Computed values

clean rutile TiO2(110), ordered monolayer of the phosphonic acid C11H25O4P (R-PO(OH)2 → RPO3H* + H*, R = 11-hydroxyundecyl, H* on a surface anion), areal density 3.49 nm⁻², 2-molecule supercell
functional: rev-vdW-DF2
remark: this kind of calculation missed its lab check; sensitive to the slab's thickness; such tilts were far too large; protons moved, so the layer isn't quite the equation's product
average angle between the molecular tails and the surface normal: 52 deg

vapor-phase ligand metathesis of RuHF4 with AlH3 giving RuH2F3 and AlH2F
functional: ωB97X-D3(BJ)
remark: a species has a lower, rearranged form; a species is a high-lying doublet, not what would really form
d(Ru–H) of the new bond in the first product: 1.53 angstrom
Mayer bond order of the new Ru-H bond in the first product: 0.94
Ru Hirshfeld charge (first product): 0.71 e

an O vacancy in amorphous InGaZnO4 of low density (4.75 g/cm³)
functional: HSE06
remark: a learned potential made the glass; not checked against measurements
SD across samples of the long-range migration barrier (from the deepest site), charge +2: 0.16 eV

V_O–H complex near the Al2O3/4H-SiC(0001) interface, 0.8 Å into a-Al2O3 from interface 1, Al2O3/4H-SiC(0001) (Si face)
functional: HSE06
remark: one site in one model; one charge is only metastable; the glass itself may hold the carrier; this method missed its lab check
(+1/0) charge transition level above the VBM of 4H-SiC: 3.38 eV

hydroxylated α-cristobalite SiO2(101) (single silanols, 4.9 OH/nm²), C atom (in C5H14OSbSeSi; bonded to 3 H and C) of the adsorbed product of the step O-Sb(OEt)2* + Se(SiMe3)2 → O-Sb(OEt)(Se(SiMe3))* + SiMe3(OEt) (earlier: Sb(OEt)3 binds at O-H and loses OEt as EtOH), surface concentration Γ = 0.61 nm⁻²
functional: r²SCAN on r²SCAN+rVV10 geometries
remark: the product may have lower forms
ground-state Bader charge of C: -0.02 e

hydrolysis of the Si–O bond of Si(CH3)2(OH)-OH (a low-k organosilicate cluster model) in aqueous solution, model with 3 extra explicit waters, reacting associatively in pure water
functional: LC-ωPBE-D3(BJ)/SMD//B3LYP-D4
remark: this method missed its lab check; in ωB97M-V/SMD it lies below a neighboring minimum, so is no barrier from that side
ΔG(separated reactants → TS2) at 25 °C (H transfer): 121.8 kJ mol⁻¹
relative Gibbs energy of the third transition state (hydrogen transfer, 25 °C, separated reactants = 0): 125.5 kJ mol⁻¹

Si2N2O in Cmc21, Ni on Si's site, charge 0, spin 2, about C1 symmetry, nucleus: Ni with 1 O at 1.77 Å and 3 N at 1.84 to 1.90 Å, part of the defect and with the most spin
functional: DD-PBE0 on HSE06 geometries
remark: transition-metal guests' couplings missed their lab check; much of the isotropic part may be the PAW potential's error; the orbital term is left out, and may be large
isotropic ⁶¹Ni hyperfine interaction: 53.3 MHz

Nb substituting for one Ti atom 4.5 Å beneath the Si-terminated (021) surface of C49-TiSi2, a < c < b setting
functional: RPBE on rescaled rev-vdW-DF2 geometries
remark: the same calculation in rev-vdW-DF2 missed its lab check on pure metals; the real surface would probably be partly covered by its own adatoms
E_sub (Nb replacing Ti, solid Nb and Ti as references): 0.23 eV

monoclinic HfO2 in P21/c, C on O's site next to Y on Hf's site, in its lowest form at each charge
functional: HSE06
remark: the supercell may bias an open shell's anisotropy; not checked against measurements
thermodynamic transition level ε(+3/+2) relative to the valence band maximum at a hydrostatic volumetric strain of -1.5%: 2.568 eV
thermodynamic transition level ε(+3/+2) relative to the valence band maximum at a hydrostatic volumetric strain of +1.5%: 2.712 eV
ε(+3/+2) − E_VBM at +2% biaxial (001) strain: 2.766 eV
(+3/+2) charge transition level above the VBM at -1% strain under uniaxial stress along [100]: 2.651 eV
(+3/+2) charge transition level above the VBM at +1% strain under uniaxial stress along [100]: 2.613 eV

diamond (111) face with all top-layer carbon atoms singly terminated by hydrogen, band of the C-H stretch of CH bonded to three C (16 modes per cell), lateral cell size 0.9 nm²
functional: rev-vdW-DF2
intensity-weighted mean harmonic frequency: 2862 1/cm

InMe3 adsorbed on AlN(0001), with OH on three in four of the top Al atoms and H2O on the rest, molecularly adsorbed at 1.00 per nm²
functional: r²SCAN+rVV10
remark: the slab has an unscreened polarization field; the surface is metastable, as it has a lower form; a bond of the surface opens
net Bader charge of the adsorbate: -0.03 e
change in vacuum level on adsorption: 0.54 eV

amorphous gallium-zinc oxide (1:5 Ga:Zn), O atom (bonded to 1 Ga and 2 Zn at 1.83 to 1.98 Å) (the higher in coupling of 2 such), quenched sample no. 5, free of defects
functional: r²SCAN with semicore states
remark: such values missed their lab check; a learned potential made the glass; the sign means little, as η is near 1
electric quadrupole coupling constant C_Q of the O-17 nucleus: 4.39 MHz

F absorbed interstitially just beneath the TiSi(210) surface with Si/Ti termination, axes b < c < a, 1.0 F atoms/nm², most stable site up to 2.15 Å deep
functional: r²SCAN+rVV10 on rescaled rev-vdW-DF2 geometries
remark: the same calculation in rev-vdW-DF2 missed its lab check on pure metals; a host atom moved far off its site
absorption energy E_abs of F referenced to HF(g) − 1/2 H2(g) (negative when exothermic): 1.31 eV
energy relative to the adsorbed state F*: 2.88 eV

gaseous P(NH2)(OtBu)2, name: aminobis(tert-butoxy)phosphine
functional: ωB97M-V//ωB97X-D3(BJ)
remark: the ion is at best metastable
r.m.s. radius of the captured electron's orbital in the anion after dissociation: 1.9 angstrom

amorphous indium-gallium oxide (1:2 In:Ga), In atom (with a share of the trapped electrons; neighbours O at 2.12, 2.14, 2.20 and 2.27 Å; nearest metal In at 2.78 Å; 6.19 Å from the defect) at interstitial H (charge -1; as a hydroxyl; nearest metals Ga at 2.3 Å, Ga at 2.5 Å, Ga at 2.5 Å, Ga at 2.6 Å and In at 3.0 Å)
functional: r²SCAN ΔSCF
remark: not checked against measurements; a learned potential made the glass; metals trap two of the electrons, and in HSE06 such forms are almost never as stable as charge +1; includes a lasting rearrangement of the glass; without the cell's charged background, about 0.2 eV higher per unit of positive charge
In 3d XPS binding energy shift vs. the mean over In atoms in the defect-free film: -0.57 eV

InAl3P4 in P-43m, Cd at the In position, atomically ordered alloy
functional: HSE06
remark: a further charge may be stable; not checked against measurements
highest stable charge state: 0.00 e
lowest stable charge state: -1 e

O vacancy with added NH near the interface of SiO2 on Si0.75Ge0.25(001) strained to Si, within Si0.75Ge0.25, 0.3 Å from interface no. 1
functional: HISS
remark: one site in one model; not checked against measurements
NH binding energy (positive = bound) vs. the free radical, charge state 0 before and after: 6.25 eV
binding energy (positive if bound) relative to a free NH radical, Fermi level at the VBM of Si0.75Ge0.25: 6.25 eV
ΔE_b (positive if bound) vs. free •NH, E_F = (E_VBM + E_CBM)/2 of Si0.75Ge0.25: 6.25 eV
E_b(NH) relative to the isolated NH radical, E_b > 0 if bound, E_F = E_C of Si0.75Ge0.25: 6.25 eV

reaction CH3OH* → CH2OH* + H* on Ru(0001) precovered with 0.6 p-cymene per nm², 1.59 nm² cell, cymene: p-cymene
functional: optB88-vdW//rev-vdW-DF2
remark: the same calculation in rev-vdW-DF2 missed its lab check on clean surfaces' barriers; any barrier to entering the layer is left out
E_a,app (from the gas-phase reactant): 0.06 eV

elementary step SiH3Cl* → SiH2Cl* + H* on the Pt-precovered (17.7 per nm²) Si-terminated PtSi(011) surface, axes b < a < c, simulation cell of 1.58 nm² in the surface plane
functional: optB88-vdW//rev-vdW-DF2
remark: the same calculation in rev-vdW-DF2 missed its lab check on clean surfaces' barriers; an adsorbed state may be short-lived; the path may rise further; only an estimate, as no saddle converged; further bonds break past the saddle; the top lies below the separated reactants or products
reverse barrier referenced to the products adsorbed separately: 1.14 eV

Sc on Hf's site near the interface of amorphous HfO2 on amorphous SiO2, 0.0 Å into the amorphous HfO2 from interface 2, at a site bonded to 7 O
functional: HSE06
remark: one site in one model; a metastable level; the glass itself may hold the carrier; this method missed its lab check; includes rebonding
Franck–Condon (vertical) transition level from charge 0 to -1, above E_v of a-HfO2: 2.33 eV
reorganisation energy released in charge state -1 after vertical charge transition from 0: 1.76 eV
mass-weighted distortion ΔQ (0/-1): 5.1 amu^½ Å

adsorbed Si3H8 splitting into adsorbed SiH3SiH2 and adsorbed SiH3 on the Si-terminated (10-12) facet of NbSi2, precovered with 7.8 CH3O nm⁻², simulation cell of 1.53 nm² in the surface plane
functional: harmonic transition-state theory on RPBE//rev-vdW-DF2
remark: the surface itself rearranges; an adsorbed state may be short-lived; the layer rearranges into a higher form than its reference, and a lower one may exist; only an estimate, as no saddle converged
300 °C reverse rate constant per site at unit coverages, log10(k/s⁻¹): 13.1

gaseous Si(nPr)Cl3, name: trichloro(propyl)silane
functional: G0W0@ωB97X-D3(BJ)//ωB97X-D3(BJ)
electron binding energy of occupied level 1, numbered downward from the highest with degenerate levels taken together: 11.3 eV
electron binding energy of occupied level 2, numbered downward from the highest with degenerate levels taken together: 11.7 eV
electron binding energy of occupied level 3, numbered downward from the highest with degenerate levels taken together: 12.1 eV
electron binding energy of occupied level 4, numbered downward from the highest with degenerate levels taken together: 12.5 eV
electron binding energy of occupied level 5, numbered downward from the highest with degenerate levels taken together: 12.6 eV
electron binding energy of occupied level 6, numbered downward from the highest with degenerate levels taken together: 12.9 eV

4H-SiC in P63mc, Mg on Si's site next to Mg on Si's site, 4H polytype, charge -1, spin 3/2, on the hexagonal site of Si and the quasi-cubic site of Si, about C1 symmetry, nucleus: C with 3 Si at 1.82 to 1.84 Å and 1 Mg at 2.09 Å, 3.24 Å from the atom with the most spin
functional: HSE06
A_iso(¹³C): 8.96 MHz
anisotropic ¹³C HFC A_aniso (A∥ = A_iso + 2A_aniso): 3.69 MHz
local spin population from Voronoi analysis: 0.122 electrons
s contribution to the site's PAW-sphere spin magnetisation: 0.006 electrons
p-orbital spin population in the atom's PAW sphere: 0.068 electrons

aqueous Si-N bond scission in Si(OH)3-NHSiH3 (a cluster representing silicon nitride) by H3PO4 in the presence of H3O⁺, 3 additional explicit water molecules, 1 M preassociated etchant, associative pathway
functional: ωB97M-V/SMD//B3LYP-D4
remark: this method missed its lab check; ωB97M-V's Si-N barriers are far below those from measured etch rates
gas-phase electronic component of the free-energy barrier at 25 °C: -44.9 kJ mol⁻¹
ΔΔG‡_solv (continuum model, 25 °C): 0.4 kJ mol⁻¹
ZPE correction to the activation free energy at 25 °C: 23.6 kJ mol⁻¹
thermal contribution to the activation enthalpy (excluding zero-point energy) at 25 °C: -4.8 kJ mol⁻¹

Si(100)-(2×1):Br with one Br per dimer Si atom, one impact of a neutral 5 eV F atom, incident at 0° to the surface normal, trajectory 0.93 Å from Br (height 2.1 Å above the top) and 0.70 Å from a top-level Si, 0 K slab, depth zero at the host's highest atom and increasing inward
functional: r²SCAN molecular dynamics
remark: one trajectory, not a mean
potential energy change at 1.2 fs: -0.46 eV
potential energy change at 9.6 fs: -0.56 eV
potential energy change at 18 fs: -0.71 eV
potential energy change at 26.4 fs: 0.62 eV
potential energy change at 30.9 fs: 2.39 eV
potential energy change at 38.3 fs: 0.40 eV

H/InN(0001), with the reaction site excluded from the H coverage, reaction SiH3* + H* → SiH4(g) (recombinative desorption) at two neighbouring top atoms (In-SiH3 and In-H), 0.75 ML H coverage, 1.30 nm² surface cell
functional: rev-vdW-DF2//r²SCAN+rVV10
remark: r2SCAN+rVV10 missed its lab check on barriers; its electronic state is in doubt
E_a: 1.06 eV
barrier for the back reaction of the adsorbed products: 0.54 eV

a shorted capacitor of polar (Pca21) Hf0.5Zr0.5O2 (001) between Mo(110) electrodes, 8 cation planes thick, ordered alloy, bcc Mo strained to fit the film, abrupt single-domain model, polarization counted from cubic fluorite, with V in place of all the outermost cations and 1/2 O added for each outermost cation at its top interface, polarized toward the top interface
functional: r²SCAN+rVV10
remark: not checked against measurements; sensitive to spin
change in the top electron barrier on going from the stoichiometric to the off-stoichiometric interface: 0.82 eV

single hydrogen solute atom on a substitutional site 2.1 Å below the (110) surface of molybdenum, H at the vacancy edge, cost of creating the vacancy included
functional: rev-vdW-DF2
remark: this method missed its lab check on pure metals; metastable, as the impurity lies lower away from the site
substitution energy of H for Mo, H from gaseous ½ H2, Mo returned to solid Mo: 2.51 eV
segregation energy relative to the equivalent site 4.4 Å below the surface (negative if this site is favored): -0.01 eV

superlattice of alternating (001) layers of rock-salt MgO and ZnO, 2 + 1 cation monolayers per repeat, unstressed cell, I4/mmm, pseudocubic axes (a ≤ b), single domain, 0 K, clamped (fixed strain)
functional: LDA
remark: not checked against measurements; r2SCAN+rVV10 misses the rise in permittivity seen in real (Be,Mg)O films
average total (electronic + ionic) dielectric constant: 12.9
static dielectric constant perpendicular to the layers: 12.3
static dielectric constant along a: 13.2
static dielectric constant along b: 13.2
static permittivity parallel to the c axis: 12.3

diffusion of chlorine in bulk rhodium
functional: r²SCAN+rVV10
remark: the same calculation in r2SCAN missed its lab check
Cl_Rh–V_Rh pair migration barrier: 2.37 eV

Zr in P63/mmc, B trapped at a vacancy, vacancies in equilibrium, under 1 bar each of B2H6 and H2, if no compound forms
functional: RPBE on rescaled r²SCAN geometries
remark: not checked against measurements; a site further from the vacancy may bind it more
log10 of the boron solubility (atoms per host atom) at 100 °C: -13.4
log10 of the boron solubility (atoms per host atom) at 400 °C: -4.8

Ni3Si in Pm-3m, Br hopping between interstitial positions, host Si pushed off its site and replaced by Br in the relaxed initial state
functional: r²SCAN+rVV10 + harmonic transition-state theory on rescaled r²SCAN geometries and vibrations
remark: not checked against measurements; the small cell strains the interstitial, raising its energy; the small cell strains the saddle, raising its energy; one saddle of the network is mostly a move of host atoms, with an assumed prefactor; most of the impurity would be trapped at vacancies, so a measured diffusivity would be lower; reaching this path from the most stable site may cost more
log₁₀[D(100 °C)/(m² s⁻¹)]: -18.0
log₁₀[D(400 °C)/(m² s⁻¹)]: -13.5
log₁₀[D(800 °C)/(m² s⁻¹)]: -11.4
apparent activation energy of the diffusion coefficient at 400 °C: 0.75 eV
log10 D_0 (D_0 in m²/s, T = 400 °C): -7.9